When RhGe2 (Pnnm) is calculated with DFT (PBEsol), the longitudinal speed of sound in a polycrystal is 5.136 km/s, the transverse speed of sound in a polycrystal is 2.681 km/s and the elastic Debye temperature is 349.9 K.
We ran DFT (PBEsol) on InB4PAs4 (I-4) and found that its transverse speed of sound in a polycrystal is 4.145 km/s and its elastic Debye temperature is 548.8 K.
We ran HSE06 hybrid DFT on Na2CdSnCl6 (R3) and found that its mean electron effective mass is 0.72 electron masses.
When Zr2SiGeO8 (I-4m2) is calculated with LAK (remark: doubtful: it includes the strain energy of another functional's geometry), the energy of mixing from ZrSiO4 and ZrGeO4 in the I41/amd structure is 8.807 meV/atom.
When MgAg2SnS4 (P-42m) (-1% equibiaxial strain in (001)) is calculated with rVV10, the theoretical smallest direct gap is 0.311 eV.
When In4AlN5 (I-4m2) is calculated with PET-OMat-S (machine-learned potential), the volume is 14.8 Å³ per atom.
We ran mBEEF on CuAuIn4 (P4/mmm) and found that its density of states within about 0.2 eV of the Fermi level is 0.324 states/eV per atom.
We ran r2SCAN meta-GGA on CuAuSn (I4/mmm) (+0.5% equibiaxial strain in (001)) and found that its lattice constant a is 4.140 Å, its lattice constant c is 12.72 Å, its density is 11.55 g/cm³, its mean distance to the nearest neighbour is 2.684 Å, its shortest distance from Cu to its first shell of neighbours is 2.654 Å and its longest distance from Cu to its first shell of neighbours is 2.928 Å.
We ran r2SCAN meta-GGA on NbMo2In9 (Fmmm) and found that its volume is 20.3 Å³ per atom.
We ran PET-OMAD-S (machine-learned potential) on AgPdSn (R-3m) and found that its lowest optical phonon at the zone centre (negative if imaginary) is 49.65 cm⁻¹.
When Co2Al2PbSi (Imma) (lattice fixed to that of Co2Al2SiGe) is calculated with r2SCAN meta-GGA, the lowest optical phonon at the zone centre (negative if imaginary) is 81.74 cm⁻¹.
We ran HSEsol on VCo3Ga2 (P4/mmm) and found that its lowest optical phonon at the zone centre (negative if imaginary) is 110.0 cm⁻¹.
We ran HSE06 hybrid DFT on MgHf3N4 (Pm-3m) and found that its density of states within about 0.2 eV of the Fermi level is 0.128 states/eV per atom.
When TiAg (Pmma) (-1.2% equibiaxial strain in (010)) is calculated with r2SCAN meta-GGA, the net magnetic moment is 0.65 μB per atom.
When SrAg2PbCl6 (R-3) (-0.75% axial strain in the [1-100] direction) is calculated with DFT (PBEsol), the lowest optical phonon at the zone centre (negative if imaginary) is 36.09 cm⁻¹.
We ran PET-OMat-S+D3(BJ) (machine-learned potential) on CsAgZnTe2 (I-4m2) and found that its formation energy is -0.53 eV per atom.
We ran DFT (PBEsol) on KGeP (P3m1) (remark: without LO-TO splitting) and found that its highest zone-center phonon frequency is 350 cm⁻¹.
When ZrSn2S2Se4 (P3m1) (-2.4% axial strain in the [0001] direction) is calculated with r2SCAN+D3(BJ), the theoretical smallest direct gap is 1.243 eV.
When Ca2SbBr (R-3m) is calculated with PBE0, the theoretical band gap is 2.17 eV.
We ran r2SCAN meta-GGA on CdRh2In (R-3m) (lattice fixed to that of MnRh2In) and found that its mean distance to the nearest neighbour is 2.706 Å and its mean distance from the Cd site to its 8 nearest neighbours is 2.707 Å.
We ran r2SCAN meta-GGA on InGa2Al3As6 (P3m1) and found that its density is 4.577 g/cm³, its mean distance to the nearest neighbour is 2.473 Å, its lattice constant a is 4.049 Å, its lattice constant c is 20.05 Å and its mean distance from the As site to its 4 nearest neighbours is 2.490 Å.
When PdAgC2 (P63/mmc) is calculated with r2SCAN meta-GGA, the density of states within about 0.2 eV of the Fermi level is 0.477 states/eV per atom.
When IBrCl2 (P-1) is calculated with rVV10, the bulk modulus is 14 GPa.
We ran r2SCAN meta-GGA on Mo2Ag2Cu (I4mm) (at 8 gigapascals) and found that its volume is 14.6 Å³ per atom.
When KLaSn2O6 (Imm2) is calculated with HSE06 hybrid DFT, the theoretical smallest direct gap is 3.558 eV.
We ran DFT (PBEsol) on Ti6LiAs2 (P-62m) and found that its bulk modulus is 128 GPa.
We ran DFT (PBEsol) on MgCd2ZnS4 (Pm) (remark: without LO-TO splitting) and found that its highest zone-center phonon frequency is 334 cm⁻¹.
We ran r2SCAN meta-GGA on RbAlCl6 (P1) and found that its highest zone-centre vibration of the computed cell is 497.0 cm⁻¹.
We ran DFT (PBEsol) on Ti4CrC4 (I4/m) and found that its density of states within about 0.2 eV of the Fermi level is 0.481 states/eV per atom, its spin polarisation near the Fermi level is 20.82 %, its shear modulus (Hill average) is 157.3 GPa, its Young's modulus (Hill average) is 377.9 GPa, its elastic constant C11 is 430.8 GPa and its elastic constant C12 is 95.95 GPa.
We ran B3LYP on Ba3SrAsSe2I (Pm) and found that its shear modulus (Hill average) is 18.53 GPa, its Young's modulus (Hill average) is 46.15 GPa, its highest zone-centre vibration of the computed cell is 144.2 cm⁻¹, its energy of mixing from Ba4AsSe2I and Sr4AsSe2I in the P2/m structure is 11.09 meV/atom, its Poisson's ratio (Hill average) is 0.245 and its longitudinal speed of sound in a polycrystal is 3.471 km/s.
When TaNb5Co2 (I4/mmm) is calculated with PET-OMat-S (machine-learned potential), the volume is 16.5 Å³ per atom.
When Ru5Pt (P-62m) is calculated with r2SCAN meta-GGA, the volume is 13.8 Å³ per atom.